At the MS-B86bl level, Sb4As2SeS2 [P1] (P1 order) shows a computed E_g of 0.0 eV.